{"formula": "VCuAl", "sg": "P4/nmm", "case": "-0.5% isotropic strain within the (100) plane", "xc": "r2SCAN", "calculated electronic band gap [eV]": 0.00}
{"formula": "ordered Sn0.5Ge0.25Si0.25", "sg": "I-42d", "xc": "PBEsol", "calculated electronic band gap [eV]": 0.00}
{"formula": "C18H8N4O2", "sg": "C2/m", "case": "+2% uniaxial strain along [100]", "xc": "DD-PBE0", "calculated electronic band gap [eV]": 3.72}
{"formula": "InGa3Al2As2Sb4", "sg": "P1", "xc": "r2SCAN", "calculated electronic band gap [eV]": 0.67}
{"formula": "NiCu4S5", "sg": "I-4", "xc": "PBEsol+DMFT", "calculated electronic band gap [eV]": 0.00}
{"formula": "ScCu2Zn", "sg": "Fm-3m", "xc": "AM05", "calculated electronic band gap [eV]": 0.00}
{"formula": "NiTa2Br12", "sg": "P-1", "xc": "HSE06", "calculated electronic band gap [eV]": 2.48}
{"formula": "orthorhombic Ni2Si", "case": "-1.5% isotropic strain within the (100) plane", "xc": "mBEEF", "calculated electronic band gap [eV]": 0.00, "measured": "unstrained Ni2Si (Pnma): band gap = 0 eV (metallic, no gap)"}